DFT results

| crystal | space group | theory | lowest optical phonon at the zone centre (negative if imaginary) [cm⁻¹] |
|---|---|---|---|
| Br2 Ge1 La2 | R-3m | PET-OMAD-S+D3(BJ) (machine-learned potential) | 59.16 |